{"compound": "VCrIr3Mn3", "space_group": "P-6m2", "system": "+2% uniaxial strain along [11-20]", "method": "LDA", "density of states within about 0.2 eV of the Fermi energy [states/eV per atom]": 1.323, "total energy per atom referenced to zero strain [meV per atom]": 6.032, "tension-positive uniaxial stress [GPa]": 7.778}
{"compound": "tetragonal LaVO4", "method": "r2SCAN", "G_VRH [GPa]": 35.59, "Hill Young's modulus EH [GPa]": 96.93, "elastic stiffness c11 [GPa]": 201.3, "elastic stiffness c12 [GPa]": 37.27, "elastic stiffness c13 [GPa]": 79.12, "elastic stiffness c33 [GPa]": 293.9}